{"compound": "amorphous HfO₂ with 6.7×10¹⁴ OH/cm²", "system": "reaction O-H* + HfCpCl3 → O-HfCl3* + CpH (HfCpCl3 = trichloro(cyclopentadienyl)hafnium) at a full inhibitor layer of butanethiol (bound by BuSH + OH* → C4H9S* + H2O; 3.3 per nm²), A = 1.19 nm², P = 10 Pa", "method": "transition-state theory on ωB97M-V//r2SCAN+rVV10", "remark": "not checked against measurements; a surface atom is drawn up, over an unknown barrier; an unconfirmed saddle; one patch of a glass that a learned potential made; the separated products may be too high; with estimated vibrations", "log10 of net reaction events per site per second at 150 °C, disregarding competing reactions": -17.3, "log10 of net reaction events per site per second at 250 °C, disregarding competing reactions": -11.6, "log10 of net reaction events per site per second at 350 °C, disregarding competing reactions": -9.5}